First-principles data

At the DFT-PBEsol level, trigonal AlB₂N₂P [P3m1] (at 4 GPa) shows a calculated band gap of 0.0 eV.

According to LDA (VWN), trigonal Mo₂CrS₂Se₄ [P3m1] (remark: not the ground state; doubtful) has a calculated band gap of 0.0 eV.

At the DFT-r2SCAN level, rhombohedral BaCa₂Zn₂MgCd [R3m] shows a bulk modulus of 24 GPa.

At the DFT-PBEsol level, monoclinic CoRhNi₄Al₈ [P2/m] shows a volume of 13 Å³ per atom.